Simulation summary

At the PBEsol ΔSCF on r2SCAN+rVV10 geometries level, a Hf atom (bonded to 4 N, and to 2 F of the surface) of intact adsorbed Hf(NMe2)4 on fluorinated monoclinic HfO₂(-111) surface (18.3 F/nm²) (adsorbate coverage of 0.76 per nm²) (remark: its lab check passed, but had no case like this; the surface is metastable, as it has a lower form; its calibration, in a metal, may not carry over; a bond of the surface opens; less sure for a transition metal in a compound) shows a Hf 4f7/2 BE (vs. E_vac of the adsorbate-free surface, one-point calibration to experiment) of 22.69 eV. According to optB88-vdW//r2SCAN+rVV10, bis(ethylcyclopentadienyl)ruthenium adsorbed on a full inhibitor layer of acetic acid (bound by AcOH + NH2* → C2H3O2* + NH3; 4.3 per nm²), less one molecule per cell, on amorphous Si₃N₄ with 4.3 NH₂ and 4.3 NH per 100 Å² of surface (A = 1.16 nm² per cell) (remark: not checked against measurements; one patch of a glass that a learned potential made; the slab has a lower form) has an energy of molecular adsorption, with negative values meaning bound of -1.15 eV. According to r2SCAN, a Ga atom (bonded to 4 O; 3.59 Å from the defect) at an O vacancy (charge 0; the missing O was bonded to 3 In; nearest metals In at 1.8 Å, In at 2.3 Å, In at 2.3 Å, Ga at 3.6 Å and Zn at 3.6 Å) in InGaZnO₄ in a low-density amorphous state at 5.53 g/cm³ (remark: not checked against measurements; a learned potential made the glass; with the core hole its sign may differ) has a Ga 1s binding energy shift without final-state effects, relative to the Ga average in the defect-free film of 0.23 eV and a change in the atom's initial-state Ga 1s binding energy on introducing the defect of 0.11 eV. According to B2GP-PLYP-D3(BJ)//ωB97X-D3(BJ), the gas-phase electron-impact dissociative ionization IrCl₂(OH) + e⁻ → Cl⁺ + IrCl(OH) + 2e⁻ (remark: not checked against measurements; a ground state's spin is unsure) has a reaction threshold energy from thermochemistry at 0 K of 15.68 eV.